DFT (PBE) gives a CsCl-type iron monoaluminide(110) slab (4.0 Å thick film) a work function Φ of 4.19 eV.
DFT (PBEsol) gives a praseodymium oxyselenide(11-20) slab in P-3m1 (3.9 Å thick film) a mean distance to the closest neighbouring atom of 2.310 Å, a film thickness t from the outermost nuclear positions of 2.291 Å and a shortest nearest-neighbor distance of 2.147 Å.